First-principles data

Within HSE06@PBE, a neutral Mo-on-W antisite in WMoSeTe3 (space group P3m1) (24-atom cell) is found to have a calculated largest energy gap near the Fermi level of 1.098 eV and a calculated HOMO-LUMO gap of 1.098 eV.
a Sn$_{4}$Cu$_{3}$Au(010) slab (space group No. 12) (6.4 Å film) was studied in GGA-PBE, where its γ$_{surf}$ equals 0.76 J m-2.
Within HSE, the point defect O$_\text{i}$[0] in ScYSi$_{2}$O$_{7}$ (space group No. 5) (33-atom cell) is found to have a calculated largest energy gap near the Fermi level of 5.681 eV and a calculated HOMO-LUMO gap of 5.681 eV.
A (100)-cut slab of SnCu$_{2}$Ag (about 9 Å thick (on the ordered crystal's own axes), with Al for the outermost Sn) was studied in GGA-PBEsol, where its work function φ equals 4.70 eV.
a TiSi(010) slab (space group No. 65) (8.2 Å film) was studied in GGA-PBEsol, where its average nearest-neighbour interatomic distance equals 2.622 Å, its vertical distance between the film's topmost and bottommost nuclei equals 6.142 Å and its shortest nearest-neighbor distance equals 2.621 Å.
Within HSE, a freestanding sheet of BiSbSTe$_{2}$ (space group No. 160) (1 layer) (remark: doubtful) is found to have an E$_{vac}$ − E$_{VBM}$ of 5.61 eV.
Within HSE06@PBE, bridgmanite (MgSiO$_{3}$) (space group No. 62) is found to have a calculated band-gap energy of 8.15 eV. When MgSiO3 (enstatite, Pbca) is measured, the band gap is 8.8 eV (300 K, normal-incidence specular reflectance).
Within r²SCAN, the point defect B$_\text{C}$ (site 3 of 3) in ordered Hf$_{0.8}$Ti$_{0.2}$C (space group No. 166) (5% B) is found to have a DOS within ~0.4 eV of E$_{F}$ of 0.152 states/eV per atom.
Within GGA-PBEsol, HfZr4N5 (space group I4/m) (remark: without LO-TO splitting) is found to have a maximum zone-center phonon frequency (no LO-TO splitting) of 514 cm⁻¹.
Within GGA-PBEsol, Ge$_{2}$BiSbTe$_{5}$ (space group No. 8) is found to have a unit-cell edge length a of 13.47 Å, a lattice parameter b of 6.052 Å, a c-axis lattice parameter of 9.478 Å, a mass density of 6.709 g/cm3, an average nearest-neighbour interatomic distance of 2.853 Å and a lattice angle β of the conventional cell of 134.5 deg.
Within rev-vdW-DF2, an ordered Si$_{2.5}$Ge$_{1.5}$C(100) slab (space group No. 119) (5.4 Å film) (remark: doubtful: it includes the strain energy of another functional's geometry) is found to have a γ$_{surf}$ of 1.22 J m-2.
Nb2WCo9 (space group R3m) was studied in PET-OMat-S (machine-learned potential), where its heat of formation equals -0.14 eV per atom.
Within GGA-PBE, the point defect Ge$_\text{Al}$ (site 2 of 5) in Al$_{10}$CrW (space group No. 149) (1 in 30) is found to have a DOS within ~0.4 eV of E$_{F}$ of 0.262 states/eV per atom.
Within vdW-DF-cx, ordered Cs$_{2}$Zn$_{0.5}$Hg$_{0.5}$Cl$_{4}$ (space group No. 6) is found to have a calculated band-gap energy of 3.13 eV.
ordered Na$_{2}$Zn$_{0.5}$Cd$_{0.5}$S$_{2}$ (space group No. 23) was studied in GGA-PBEsol, where its aggregate shear-wave velocity V$_{S}$ equals 2.003 km s⁻¹ and its Debye temperature from elastic wave velocities equals 238.1 K.
Within GGA-PBE, the (010) surface of HfSnO4 (space group Cmmm) (10.4 Å film) is found to have an E$_{vac}$ − E$_{VBM}$ of 6.97 eV.